- BaGa2PbO6 (R-3): HISS calculated E_g (direct) 4.918 eV, directionally averaged hole effective mass (harmonic mean) 2.036 mₑ, G_Hill 47.34 GPa, Young's modulus E in the Hill approximation 124.4 GPa, stiffness matrix element C11 244.9 GPa, stiffness matrix element C12 101.4 GPa
- NaLiRaSnSe4 (I-4), +2.4% uniaxial strain along [001]: DD-PBE0 calculated E_g (direct) 3.339 eV
- B3 BeTe, +2.25% shear deformation between [110] and [001]: HSE calculated E_g (direct) 4.236 eV [measured: unstrained BeTe (F-43m): smallest direct gap = 4.2 eV]
- Pb4GeS4Se (R3m), lattice parameters set to Pb4SnS4Se values: DD-RSH-CAM+SOC calculated E_g (direct) 0.600 eV